First-principles data

With r²SCAN, we obtain for RaSe2 (space group C2/c, No. 15) a r2SCAN gap without the coupling of 1.15 eV.